First-principles data

- heavily Ge-doped GaN (P6₃mc) at a doping level of 9.2×10²⁰ cm⁻³ (2.08% of N replaced), without spin-orbit coupling, periodic arrangement of neutral dopant atoms, undoped bulk r2SCAN cell dimensions: DFT-r2SCAN (remark: not checked against measurements; the valence band edge is ill-defined) shift on doping of the lowest level into which the valence band edge splits (majority spin) -0.142 eV, spectral weight of the lowest level into which the valence band edge splits (majority spin) 71 %, shift on doping of the second-lowest level into which the valence band edge splits (majority spin) 0.729 eV, spectral weight of the second-lowest level into which the valence band edge splits (majority spin) 23 %
- GaAs (F-43m) with Ge on 3.7% of the As sites (8.1×10²⁰ cm⁻³), periodic array of neutral dopants, at the undoped r2SCAN lattice, no spin-orbit coupling: TASK on r2SCAN geometries (remark: not checked against measurements) shift on doping of the lowest level into which the valence band edge splits -0.577 eV, spectral weight of the lowest level into which the valence band edge splits 9 %, shift on doping of the second-lowest level into which the valence band edge splits 0.177 eV, spectral weight of the second-lowest level into which the valence band edge splits 90 %
- indium-doped 3C-SiC (F-43m) with [In_Si] = 4.5×10²⁰ cm⁻³ (0.926% of that sublattice), without spin-orbit coupling, periodic arrangement of neutral dopant atoms, undoped bulk r2SCAN cell dimensions: DFT-r2SCAN (remark: not checked against measurements; its carriers are neither clearly free nor bound; the valence band edge is ill-defined) shift on doping of the lowest level into which the valence band edge splits (minority spin) -0.136 eV, spectral weight of the lowest level into which the valence band edge splits (minority spin) 40 %, shift on doping of the second-lowest level into which the valence band edge splits (minority spin) 0.125 eV, spectral weight of the second-lowest level into which the valence band edge splits (minority spin) 57 %
- N-substituted 2H-MoS2 (P63/mmc, 6.25% of the S sublattice, 2.3×10²¹ dopants/cm³), layered bulk, neutral dopants in a periodic supercell, undoped r2SCAN+rVV10 lattice parameters, without SOC: HSE06 on r2SCAN+rVV10 geometries (remark: not checked against measurements; its carriers are neither clearly free nor bound; the valence band edge is ill-defined) shift on doping of the lowest level into which the valence band edge splits -0.468 eV, spectral weight of the lowest level into which the valence band edge splits 50 %, shift on doping of the second-lowest level into which the valence band edge splits 1.109 eV, spectral weight of the second-lowest level into which the valence band edge splits 41 %